Simulation summary

NiPtV6 in Pm-3, cubic | PET-OMat-S (machine-learned potential) | formation energy from the elements -0.3 eV/atom
B2AsP in Cm, monoclinic | RPA@r2SCAN | formation energy from the elements -0.3 eV/atom
Sc4C3 in I-43d, cubic | SevenNet-l3i5 (machine-learned potential) | formation energy from the elements -0.5 eV/atom
CaIn3Pd4 in Im-3m | PET-OMAD-S (machine-learned potential) | formation energy from the elements -0.6 eV/atom
Cd2SeTe in Pmc21 | DFT-r2SCAN | formation energy from the elements -0.7 eV/atom
cobalt digermanide (CoGe2) in Fm-3m, cubic | RPA@r2SCAN | formation energy from the elements 0.0 eV/atom
GaIn4AsSb4 in R3m, rhombohedral | DFT-HSE06 (remark: doubtful: it includes the strain energy of another functional's geometry) | formation energy from the elements -0.2 eV/atom
Sn2AuRh in P-3m1, trigonal | rMS-RPBEl (remark: doubtful: it includes the strain energy of another functional's geometry) | formation energy from the elements -0.4 eV/atom
VWTa2C4 in Amm2, orthorhombic | DFT-HSE06 (remark: doubtful: it includes the strain energy of another functional's geometry) | formation energy from the elements -0.2 eV/atom
indium orthotantalate (InTaO4) in I41/a, tetragonal | DFT-HSE06 | formation energy from the elements -2.3 eV/atom
ZnAuAgSiSe4 in I-4, tetragonal | DFT-HSE06 | formation energy from the elements -0.4 eV/atom
MgGeZn3O5 in Imm2, orthorhombic | DFT-HSE06 | formation energy from the elements -1.5 eV/atom
Mg3PtZn3Ge2 in P-62m | DFT-r2SCAN | formation energy from the elements -0.3 eV/atom
AlTi2Si in P4/mmm, tetragonal | DFT-HSE06 | formation energy from the elements -0.5 eV/atom
quaternary Heusler AlNiCoMn | WC | formation energy from the elements -0.4 eV/atom
Pb4Se2STe in Cmmm, orthorhombic | optB88-vdW (remark: doubtful: it includes the strain energy of another functional's geometry) | formation energy from the elements -0.6 eV/atom
AlCaLa2 in P4/mmm, tetragonal | MACE-MPA-0 (machine-learned potential) | formation energy from the elements -0.1 eV/atom
PbSb2Te4 in R-3m, rhombohedral | DFT (LDA) | formation energy from the elements -0.2 eV/atom
ordered Mg0.125Zn0.875S in P3m1, trigonal | DFT-PBEsol | formation energy from the elements -0.9 eV/atom
B2Ga2Al3Sb7 in R3m, rhombohedral | DFT-r2SCAN | formation energy from the elements 0.1 eV/atom
Pb4SrBaAs4 in P2/m, monoclinic | rVV10 | formation energy from the elements -0.6 eV/atom
Na4ZnAsP in R3m | DFT-r2SCAN | formation energy from the elements -0.5 eV/atom
NbTaGa2O8 in Cmmm, orthorhombic | DFT-r2SCAN | formation energy from the elements -2.6 eV/atom
Sn2CAs4 in Aea2, orthorhombic | DFT-HSE06 (remark: doubtful: it includes the strain energy of another functional's geometry) | formation energy from the elements 0.5 eV/atom